First-principles data

HF-mediated cleavage, with HCl, of the Si–O bond in the SiO_xN_y cluster Si(NH$_2$)(OH)$_2$–OSiH$_3$ in aqueous solution, 3 further explicit waters, etchant at 1 mol/L, its parts already together, associative path | r²SCAN-D4/SMD//B3LYP-D4 (remark: this method missed its lab check) | ΔG$_{PC}$ relative to isolated reactants (T = 25 °C) -37.4 kJ/mol